First-principles data

Task: estimate the PET-OMat-S (machine-learned potential) result for LiCs2Sb [Cmcm] (remark: without LO-TO splitting).
Answer: highest-frequency Γ mode without LO–TO splitting 420 cm^-1

Task: estimate the PET-OMat-S (machine-learned potential) result for Rh3CoSb8 [P1].
Answer: cell volume per atom 22.0 Å^3/atom

Q: What does rev-vdW-DF2 give for a (101)-oriented surface of Mo2WTa3 [P4/mmm] (d_slab = 9.1 Å)?
A: The density of electronic states g(E) within roughly 0.2 eV on either side of the Fermi level is 0.865 states/eV per atom.

Task: estimate the PBEsol result for Hg3Cd3Se2Te4 [P1].
Answer: theoretical widest gap in the density of states around EF 0.310 eV and theoretical occupied-unoccupied gap 0.310 eV

Task: estimate the HSE06 result for a Sb atom occupying a Si lattice site (Sb_Si) in AlCo2Si2 [P-3m1] (1-in-18 replacement) (remark: doubtful: it includes the strain energy of another functional's geometry).
Answer: energy of substitution 1.50 eV

Task: estimate the r2SCAN+SOC result for Pt2Mg4YSr [Pm].
Answer: density of electronic states g(E) within roughly 0.4 eV on either side of the Fermi level 0.522 states/eV per atom

Task: estimate the HSE06 result for a (100)-oriented surface of In8Ag [I4/mmm] (d_slab = 19.6 Å).
Answer: density of electronic states g(E) within roughly 0.2 eV on either side of the Fermi level 0.359 states/eV per atom

Q: What does r2SCAN give for the (100) surface of Rh6CoPt2 [C2/m] (10.8 Å film)?
A: The workfunction is 4.65 eV.